At the r²SCAN level, GaAlAs$_{2}$ in the P-4m2 structure with 6.25% substitution of Ga by Mg (6.8×10²⁰ cm⁻³) (neutral dopants arranged periodically in an ordered alloy, fixed undoped r2SCAN cell, without spin-orbit interaction) (remark: not checked against measurements) shows an E(lowest split CBM level, doped) − E$_{CBM}$(undoped) of 0.041 eV, a spectral weight of the lowest CBM-derived level of 72 %, a doping-induced energy shift of the second level from the bottom of the split CB edge manifold of 0.264 eV, a Bloch spectral weight of the next-to-lowest level of the split CB edge of 12 %, a doping-induced shift of the third-lowest sublevel of the split conduction band edge of 0.589 eV and a percentage spectral weight of the third-lowest split CBM level of 9 %. According to HISS, Zn-on-Hf substitutional defect near the amorphous HfO$_{2}$/amorphous InGaZn$_{4}$O$_{7}$ heterointerface (in a-HfO$_{2}$ at 1.0 Å from interface 2, site with 7 bonds to O, E$_{F}$ set at the a-InGaZn$_{4}$O$_{7}$ valence-band edge, against hcp Zn and hcp Hf phases) (remark: one site in one model; not converged with the cell's size; a hybrid's energy for a metal is a doubtful reference; not checked against measurements) has an E^f (q = -2) of 14.55 eV. According to B2GP-PLYP-D3(BJ)//ωB97X-D3(BJ), the gas-phase ion-pair formation e⁻ + TeH(NEt2) → TeH⁻ + NEt2⁺ (rearranged) + e⁻ (remark: not checked against measurements) has a reaction threshold energy from thermochemistry at 0 K of 4.78 eV. At the harmonic transition-state theory on RPBE//rev-vdW-DF2 level, AlI$_{4}$(ads) → AlI$_{3}$(ads) + I(ads) on Al/Cu-terminated θ-CuAl$_{2}$(101) shows a log10 of the rate constant of the forward reaction in s⁻¹ at 200 °C of 8.9, a log10 of the rate constant of the forward reaction in s⁻¹ at 300 °C of 9.6, a log10 of the rate constant of the forward reaction in s⁻¹ at 400 °C of 10.0 and a log10(k$_{rev}$/s⁻¹) at 300 °C, per site at unit coverages of 1.8. At the HSE06 ΔSCF on r²SCAN+rVV10 geometries level, a surface Zn atom (bonded to 3 O, and to O of the adsorbate; 1.2 Å below the adsorbate-free surface's top heavy atom) beside the adsorbed product of the step O-SnCl3* + H2O → O-SnCl2(OH)* + HCl (earlier: SnCl4 binds at O-H and loses Cl as HCl) on hydroxylated wurtzite ZnO(0001), with 5.6 bridging OH per nm² (coverage 0.92 per nm²) (remark: its lab check passed, but had no case like this; the slab has an unscreened polarization field; the slab's own field lowers the top's lines by roughly 0.2 eV against the substrate's; the product may have lower forms) shows an E$_{B}$(Zn 2p3/2) − E$_{B}$(substrate Zn 2p3/2) of 0.32 eV. At the r²SCAN+rVV10 level, the reaction La-O + H2 → La-H + H-O of one molecule with one La-O bond in La$_{2}$O$_{3}$ (amorphous) (at one 2.44 Å bond picked for a low transition state, with the attacked La bonded to 6 O, and the leaving O to 4 La at angles of 90°, 119° and 137° to the bond, with the molecule beside it, before it reacts) (remark: a learned potential made the glass) shows an atoms-in-molecules (AIM) charge on the La undergoing attack of 2.08 e, an atoms-in-molecules (AIM) net charge of the leaving oxygen of -1.39 e, a partial charge (Bader) on the attacking H of the molecule of -0.10 e and a net atomic charge of the transferred H from Bader analysis of 0.05 e. At the r²SCAN level, an O atom (bonded to 1 In and 2 Ga; 2.91 Å from the defect) at an O vacancy with one H 2.3 Å away (charge -1; as H on metal; the missing O was bonded to 4 In; the metals nearest to the vacant site are Ga at 1.6 Å, In at 2.2 Å, In at 2.3 Å, In at 2.6 Å and In at 3.7 Å) in amorphous In-Ga oxide (In:Ga = 3:1) (remark: such values missed their lab check; a learned potential made the glass; it may ionize in a larger cell; metals trap two of the electrons, and in HSE06 such forms are almost never as stable as charge +1) shows an oxygen-17 quadrupolar coupling C_Q of 4.63 MHz and a η (EFG) of 0.15. According to rev-vdW-DF2//r²SCAN+rVV10, the reaction (O)2Ta(NMe2)3* + H2O → (O)2Ta(NMe2)2(OH)* + HNMe2 (co-reactant's ligand exchange; following O-H* + Ta(NMe2)5 → O-Ta(NMe2)4* + HNMe2 and then O-H* + O-Ta(NMe2)4* → (O)2Ta(NMe2)3* + HNMe2; the grafted Ta is bonded to two O of the surface) on amorphous SiO$_{2}$ with a surface OH density of 4.1 nm⁻² (cell area 1.45 nm²) (remark: not checked against measurements; one patch of a glass that a learned potential made) has a reactant adsorption energy (negative if bound) of -0.76 eV, an E(separated products) − E(separated reactants) of -0.31 eV, an energy of the adsorbed products relative to the separated reactants, prior to desorption of -1.28 eV and a desorption energy of the gas-phase product of 0.97 eV. At the HSE06 on r²SCAN geometries level, Si-site-doped SiGe (F-43m) with 3.7×10²⁰ Pb atoms per cm³ (1.56% of that sublattice) (neutral dopants arranged periodically in an ordered alloy, fixed undoped r2SCAN cell, without spin-orbit interaction) (remark: not checked against measurements) shows a doping-induced valence band edge shift (aligned at the host cores) of 0.037 eV, a spectral weight retained by the valence band edge of 96 %, a Pb share of the VB edge of 2.5 %, a dopant-induced CB edge shift (host-core reference) of -0.002 eV, a CBM spectral weight of 98 % and a lead character of the conduction band edge of 1.0 %. At the r²SCAN+rVV10 level, the reaction Cu* + Cl* + Hhfac(g) → Cu(hfac)* + HCl(g) at a top Cu atom (originally bonded to 3 Cl) on CuCl(110) facet (1.60 nm² supercell) (remark: not checked against measurements; the whole slab distorted, so it may not be the real surface) shows a ΔE$_{uptake}$ of the ligand of 0.42 eV. At the HSE06 on r²SCAN geometries level, an O atom (bonded to 3 In; 3.56 Å from the defect) at an O vacancy with one H 2.5 Å away (charge -1; as H on metal; the missing O was bonded to 3 In; the metals nearest to the vacant site are In at 1.7 Å, In at 2.0 Å, In at 2.5 Å, In at 3.3 Å and In at 4.0 Å) in a-In$_{2}$O$_{3}$ (remark: such values missed their lab check; a learned potential made the glass; it may ionize in a larger cell; metals trap two of the electrons, and in HSE06 such forms are almost never as stable as charge +1) shows an oxygen-17 quadrupolar coupling C_Q of 5.50 MHz. According to BEEF-vdW on rescaled rev-vdW-DF2 geometries, Ti in place of one Si atom 0.3 Å below the Si-terminated C49-TiSi2(021) surface (axes a < c < b) (remark: the same calculation in rev-vdW-DF2 missed its lab check on pure metals; the real surface would probably be partly covered by its own adatoms) has a reaction energy ΔE for host + Ti(s) → Ti-substituted host + Si(s) of 0.65 eV and an energy change on moving the impurity to this site from an equivalent site 5.1 Å below the surface of -0.57 eV. According to r²SCAN on HSE06 geometries, a defect pair of Ti incorporated on the Al sublattice and Ge incorporated on the Al sublattice in 2H-aluminum nitride (charge +1, spin 1/2, about Cs symmetry, nucleus: Al with 4 N at 1.87 to 1.90 Å, 3.16 Å from the atom with the most spin, mean of 2 alike) has a ²⁷Al quadrupolar coupling constant of 2.09 MHz and a site spin magnetisation (Voronoi-cell integration) of 0.004 electrons. At the ωB97M-V//ωB97X-D3(BJ) level, the gas-phase ligand exchange Ru(EtCp)(dmpd) + AlCl3 → Ru(dmpd)Cl + Al(EtCp)Cl2 (dmpd: 2,4-dimethylpentadienyl) shows an Eckart κ(T) for the highest transition state at T = 100 °C of 1, an Eckart κ(T) for the highest transition state at T = 200 °C of 1, an Eckart κ(T) for the highest transition state at T = 300 °C of 1 and an Eckart κ(T) for the highest transition state at T = 400 °C of 1. According to r²SCAN ΔSCF on r²SCAN+rVV10 geometries, a surface Ga atom (bonded to 5 O, and to O of the adsorbate; 1.8 Å below the adsorbate-free surface's top heavy atom) beside the adsorbed product of the step O-GaEt2* + N2O → O-GaEt(OEt)* + N2 (earlier: GaEt3 binds at O-H and loses Et as C2H6) on OH-terminated β-Ga$_{2}$O$_{3}$(010) with 5.8 terminal and 5.8 bridging hydroxyls per nm² (θ = 0.73 nm⁻²) (remark: its lab check passed, but had no case like this; the product may have lower forms) has an E$_{B}$(Ga 2p3/2) − E$_{B}$(substrate Ga 2p3/2) of -0.15 eV, an initial-state contribution to the Ga 2p3/2 core-level shift relative to the substrate peak of -0.33 eV and a screening component of the substrate-referenced gallium 2p3/2 binding-energy shift of 0.18 eV. At the TASK on r²SCAN+rVV10 geometries level, HfS2 (P-3m1) with Br on 1.04% of the S sites (3.1×10²⁰ cm⁻³) (bulk layered crystal, periodic array of neutral dopants, at the undoped r2SCAN+rVV10 lattice, no spin-orbit coupling) (remark: the same calculation in HSE06 missed its lab check) shows an electron optical effective mass of 0.702 mₑ and a bare plasma frequency ω$_{p}$ of 0.781 eV. According to rev-vdW-DF2, Ni(CH2CHCH2)Cp adsorbed on Si-terminated NiSi2(111) precovered with 2.6 N(CH3)2 per nm² (supercell area of 1.15 nm²) has a Bader charge on the adsorbate (net) of -0.69 e, a change in surface work function after adsorption of -0.24 eV and a wavenumber of the stiffest harmonic adsorbate mode of 3154 cm⁻¹. At the RPBE//r²SCAN+rVV10 level, a neutral O atom on P's site in H-passivated GaP(001) with a 2×2 reconstruction (1 H atom per dimer, A$_{cell}$ = 1.18 nm²) (remark: r2SCAN+rVV10 missed its lab check; includes a rearrangement of the surface; the dopant has lost some of that site's bonds) shows a segregation energy from the ninth atomic layer to the top atomic layer (a covered site) (negative if favourable) of -1.17 eV, a segregation energy from the ninth atomic layer to the top atomic layer (a threefold site next to one anion) (negative if favourable) of -0.69 eV and a ΔE$_{seg}$, 9th → 5th atomic layer (< 0 if favourable) of -0.27 eV. At the rev-vdW-DF2//r²SCAN+rVV10 level, the reaction Al* + 3 F* + 3 H(Me2amd)(g) → Al vacancy + Al(Me2amd)3(g) + 3 HF(g) (Me2amd = N,N'-dimethylacetamidinate) at a top Al atom (originally bonded to 6 F) on sixfold-coordinated site on the α-AlF$_{3}$ (01-12) surface (1.92 nm² supercell) (remark: r2SCAN+rVV10 missed its lab check on which materials etch) shows an overall reaction energy, normalized per atom removed of 5.74 eV. According to PBEsol on r²SCAN geometries, interstitial Zr in amorphous Ti$_{35}$Al$_{15}$N$_{50}$ (inserted into the largest voids, then relaxed, average over sites) (remark: the same calculation in r2SCAN missed its lab check; a learned potential made the glass; an estimate, as the glass settled further at some sites; the glass settled further at some sites; single hops understate the barrier to diffusion) has an E$_{sol}$(TS) of the lowest-barrier hop, ref. bulk Zr of 0.31 eV. According to ωB97M-V//ωB97X-D3(BJ), the reactant complex of the gas-phase protolysis Hf(N(CH$_{3}$)$_{2}$)4 + H$_{2}$O$_{2}$ → Hf(N(CH$_{3}$)$_{2}$)3(OOH) + HN(CH$_{3}$)$_{2}$ (multiplicity = 1) (remark: not checked against measurements) has a ΔH_298 with respect to the isolated reactants of -51.7 kJ mol⁻¹. At the LDA level, Pca2₁ HfO$_{2}$ with Sr on 6.25% and Mo on 6.25% of the cation sites (σ = 0, Hf$_{28}$Sr$_{2}$Mo$_{2}$O$_{64}$ SQS (one configuration), homogeneous P reversal through P4_2/nmc) (remark: not checked against measurements) shows a ferroelectric switching energy barrier of 31.3 meV per formula unit, an energy of the switched state relative to the initial state, with the dopant sites unchanged of -11.3 meV per formula unit and a spontaneous polarisation along c, taken as half the switched charge of 54.9 μC/cm2. According to B2GP-PLYP-D3(BJ)//ωB97X-D3(BJ), the gas-phase dissociative electron attachment e⁻ + SbCl2(OSiMe3) → SbCl2⁻ + OSiMe3 (remark: not checked against measurements; a ground state's spin is unsure) has a reaction threshold energy from thermochemistry at 0 K of 2.15 eV. According to ωB97X-D3(BJ), the gas-phase protonolysis TS for RhCl3F3 + HCl → RhCl4F2 + HF (quartet (S = 3/2) route) has a distance between the H and F atoms of the bond being made of 0.94 Å and a MBO(H···F) for the bond being formed of 0.89. At the PBEsol ΔSCF on HSE06 geometries level, a C atom (bonded to 1 H at 1.09 Å, 1 C at 1.68 Å and 2 Si at 1.86 Å; 0.5 Å from the defect's centre; 0.1 Å into the amorphous SiO2 from the interface at the Si face (0001) of 4H-SiC) at a C dangling bond (backed by three Si, a C adatom over a second-layer C) with added H (charge +2; 0.5 Å into the amorphous SiO2 from the interface at the Si face (0001) of 4H-SiC) in a stack of SiO$_{2}$/4H-SiC stack with (0001) and (000-1) interfaces (model 2) (remark: atoms' shifts narrowly missed their lab check; one small model of the interface; the defect has rebonded away from its first site; a final state kept from drawing electrons into an empty level; includes this model's interface dipole) shows a C 1s CLS vs. the mean BE inside defect-free 4H-SiC of 2.52 eV, a ΔE$_{init}$(C 1s) relative to the mean binding energy inside defect-free 4H-SiC of 2.54 eV and a screening contribution to the C 1s binding-energy shift, referenced to the average peak position inside the 4H-SiC without the defect of -0.02 eV. At the LC-ωPBE-D3(BJ)/SMD//B3LYP-D4 with no outer waters level, the formation of [Hf(C$_{3}$H$_{4}$O$_{3}$)(H$_{2}$O)$_{6}$]²⁺ from [Hf(OH)$_{2}$(H$_{2}$O)$_{6}$]²⁺ and C$_{3}$H$_{6}$O$_{3}$ with release of 2 H$_{2}$O in aqueous solution (ligand, in any protonation state: L-lactate) (remark: not checked against measurements, and ωB97M-V/SMD's mean absolute error on binding constants is 9.3 log units) shows a logarithm of the equilibrium constant (log_10 K) at 25 °C of 7.3. At the ωB97M-V//ωB97X-D3(BJ) level, the gas-phase ligand exchange via proton transfer MoF$_{5}$ + CH$_{3}$CH(CH$_{3}$)OH → Mo(CH$_{3}$CH(CH$_{3}$)O)F$_{4}$ + HF (remark: this method missed its lab check on transition metals' reaction enthalpies) shows a reaction enthalpy ΔH$_{r}$ (298 K) of -34.5 kJ mol⁻¹, a ΔG$_{r}$ at 1 bar and 100 °C of -21.0 kJ mol⁻¹, a ΔG$_{r}$ at 1 bar and 200 °C of -17.2 kJ mol⁻¹, a ΔG$_{r}$ at 1 bar and 300 °C of -13.5 kJ mol⁻¹ and a ΔG$_{r}$ at 1 bar and 400 °C of -9.9 kJ mol⁻¹. According to binary-encounter-Bethe (BEB) theory on G0W0 levels//ωB97X-D3(BJ), gaseous WF2Cl3 (name: trichlorodifluorotungsten) (remark: not checked against measurements) has a peak total electron-impact ionisation cross-section of 16.5 Å² and an electron ionization (EI) cross-section peak energy of 78 eV. At the DD-r²SCAN + one-dimensional multiphonon theory with HSE06 coupling level, a vacancy of Al in zinc-blende AlAs (F-43m) (net spin 2 μB at charge +1 and 3 μB at charge 0, in a metastable form at charge +1) (remark: the same atoms are lower as another defect; may be a broken-symmetry spin state; the spin is unsure; such values missed their lab check badly, and real capture can be far faster) shows a σ$_{p}$ (direct multiphonon, 300 K, q = 0) of 1.8e-14 cm². According to PBEsol on HSE06 geometries, a defect pair of Sc incorporated on the Mg sublattice and F incorporated on the O sublattice in MgO (magnesium oxide) (#225) (charge +1, spin 1/2, about C2v symmetry, nucleus: O with 5 Mg at 2.10 to 2.17 Å and 1 Sc at 2.12 Å, 2.12 Å from the atom with the most spin, mean of 2 alike) has a Fermi contact hyperfine coupling a$_{iso}$ of ¹⁷O of -12.6 MHz, an anisotropic ¹⁷O hyperfine coupling constant b (A∥ = a + 2b) of -0.34 MHz, a quadrupolar coupling constant χ of oxygen-17 of 0.64 MHz and a site spin magnetisation (Voronoi-cell integration) of 0.003 electrons. According to HSE06, C on O's site with added H near the interface of amorphous Al2O3 on bixbyite In2O3(001) (2.5 Å into the bixbyite In2O3 from interface 1) (remark: one site in one model; this method missed its lab check) has an isotropic C-13 hyperfine coupling of the atom with the largest spin density, charge state 0 of 59.0 MHz. According to PBEsol on rescaled r²SCAN geometries, a freestanding (110) thin film (t = 1.1 nm) of Al$_{3}$Os$_{2}$ (#139) (5-atomic-layer-thick film) (remark: not checked against measurements) has a formation energy per atom relative to the parent bulk crystal at 0 K of 0.368 eV atom⁻¹ and a (E − E$_{bulk}$)/A at 0 K (A the nominal surface area) of 2.37 J m-2.